rhombohedral TaW₂N₃ (space group R32, No. 155) by optB88-vdW → density of states within about 0.2 eV of the Fermi level 0.474 states/eV per atom
monoclinic ZrTiSi₂ (space group P2₁/m, No. 11) by HSE → density of states within about 0.2 eV of the Fermi level 0.189 states/eV per atom
orthorhombic TiPTe (space group Immm, No. 71), constrained to the TiPSe lattice by MS0 → density of states within about 0.2 eV of the Fermi level 0.097 states/eV per atom
rhombohedral CaIrGaAl (space group R3m, No. 160) by LDA (VWN) → density of states within about 0.2 eV of the Fermi level 0.397 states/eV per atom, mean Fermi velocity 5.428 10⁵ m/s
orthorhombic La₂Ag₄ZnIn₃ (space group Amm2, No. 38) by r²SCAN+SOC (remark: doubtful) → density of states within about 0.2 eV of the Fermi level 0.587 states/eV per atom
MgTiGa2 (space group P4/mmm), on the lattice of MgZrGa2 by TASK → density of states within about 0.2 eV of the Fermi level 0.369 states/eV per atom, mean Fermi velocity 5.481 10⁵ m/s
BaPd2Sn2 (space group C2/m), +0.8% uniaxial strain along [100] by GGA-PBEsol → density of states within about 0.2 eV of the Fermi level 0.551 states/eV per atom, energy relative to the unstrained cell 0.179 meV/atom, uniaxial stress, positive in tension 0.381 GPa
cubic InSnSb (space group F4̄3m, No. 216), constrained to the AgSnSb lattice by r²SCAN → density of states within about 0.2 eV of the Fermi level 0.552 states/eV per atom, mean Fermi velocity 12.05 10⁵ m/s